Within mBEEF, tetragonal Cu1 N2 Na5 (space group #139) (+1% uniaxial strain along [001]) is found to have a volume per atom of 22.7 Å³ per atom.
tetragonal Cu1 O2 Sr1 (space group #123) (on the lattice of SrAgO2) was studied in LAK, where its theoretical bandgap equals 0.00 eV. Experimentally, unstrained Cu1 O2 Sr1 (phase not stated) has an optical gap of 1.8 eV.
Within PET-OMat-S (machine-learned potential), monoclinic Al1 Au3 Pd3 Pt1 (space group #15) is found to have a G_Hill of 37.73 GPa, a Young's modulus E in the Hill approximation of 105.0 GPa, a polycrystalline Poisson's ratio ν (Hill average) of 0.391, a longitudinal acoustic velocity (polycrystalline average) of 3.792 km s⁻¹, a transverse acoustic velocity vT in polycrystalline form of 1.606 km s⁻¹ and a θD from the mean sound velocity of 214.2 K.
monoclinic Ge1 O5 Sc2 (space group #15) (+1% uniaxial strain along [010]) was studied in WC, where its effective mass of electrons equals 0.95 m₀.